crystal & system & theory & remark & result \\
\hline
Si-I & Al–Ga complex (Al$_\text{Si}$–Ga$_\text{Si}$), net magnetization 1 μB (q = -1), 0 μB (q = -2) & DFT (r2SCAN) & the pair isn't bound at some charges; such values missed their lab check & relaxation energy (charge -1, from the geometry of charge -2) 0.16 eV; Huang Rhys factor (charge -1, from the geometry of charge -2) 6.8; effective phonon energy (charge -1, along the -1/-2 configuration coordinate) 24 meV; relaxation energy (charge -2, from the geometry of charge -1) 0.18 eV; Huang Rhys factor (charge -2, from the geometry of charge -1) 6.6; effective phonon energy (charge -2, along the -1/-2 configuration coordinate) 27 meV \\
α-quartz SiO$_2$ & Mg–Li complex (Mg$_\text{Si}$–Li$_\text{i}$), net magnetization 2 μB (q = +1), 1 μB (q = 0) & DFT (r2SCAN) & the spin is unsure; such values missed their lab check & relaxation energy (charge +1, from the geometry of charge 0) 0.56 eV; Huang Rhys factor (charge +1, from the geometry of charge 0) 9.2; effective phonon energy (charge +1, along the +1/0 configuration coordinate) 35 meV; relaxation energy (charge 0, from the geometry of charge +1) 0.69 eV; Huang Rhys factor (charge 0, from the geometry of charge +1) 11; effective phonon energy (charge 0, along the +1/0 configuration coordinate) 41 meV \\